DFT results

| compound | space group | theory | DOS at E_F [per eV per atom] |
|---|---|---|---|
| Al2 Ca1 La1 Pd4 | #187 | r2SCAN | 0.50 |
| As1 La1 Rh1 | #109 | r2SCAN | 0.49 |
| Br4 Ga5 La10 | #140 | r2SCAN+rVV10 | 0.44 |
| Ge4 Ir1 Pd3 Y2 | #115 | r2SCAN | 0.49 |
| As1 Bi2 Pd8 | #12 | r2SCAN | 0.47 |
| B2 Hf1 W1 | #38 | r2SCAN | 0.15 |
| Al4 Sc5 Ti1 | #123 | r2SCAN | 0.48 |
| Cl8 Tl1 V2 | #12 | r2SCAN+U+rVV10 | 0.47 |
| B2 TiPt | #221 | r2SCAN | 1.24 |
| Al1 B1 Zn1 | #164 | r2SCAN | 0.19 |
| Hf2PtAl2 | P4/mbm | r2SCAN | 0.32 |
| Ag3 Au1 Ba6 | #11 | r2SCAN | 0.67 |